1. isolated Ca⁰–Cd⁰ atom pair, lowest electronic state found, classical scattering by the repulsive part of the potential, by centre-of-mass energy: scalar-relativistic r2SCAN (remark: not checked against measurements) cross section for momentum transfer at an energy of 100 eV 4.32 Å², cross section for momentum transfer at an energy of 300 eV 2.57 Å², cross section for momentum transfer at an energy of 1000 eV 1.38 Å², cross section for momentum transfer at an energy of 3000 eV 0.692 Å²
2. an isolated pair of neutral Zr and Lu atoms, lowest electronic state found, classical scattering by the repulsive part of the potential, by centre-of-mass energy: scalar-relativistic r2SCAN (remark: not checked against measurements) cross section for momentum transfer at an energy of 100 eV 4.85 Å², cross section for momentum transfer at an energy of 300 eV 3.17 Å², cross section for momentum transfer at an energy of 1000 eV 1.83 Å², cross section for momentum transfer at an energy of 3000 eV 1.02 Å²